DFT results

Y3HfRh4 (P4/mmm), (100) surface, ending in half a plane of Rh over Y3Hf
functional: r²SCAN
surface formation energy: 1.75 J/m^2